Computed values

La3BiO3 (C2/c) by DFT (r2SCAN) -> volume 24.8 Å³/atom
NaNbSiO5 (Pnma) by DFT (r2SCAN) -> density 3.72 g/cm³, energy above competing phases 21 meV/atom, cohesive energy 6.14 eV/atom
Zr2Se3 (R-3c, rhombohedral) by DFT (r2SCAN) -> volume 24.3 Å³/atom
LiMoO2 (P-1), temperature: 300 by DFT (r2SCAN) -> lattice thermal conductivity along c at 300 K by the Boltzmann equation in r2SCAN 3.39 W/(m K)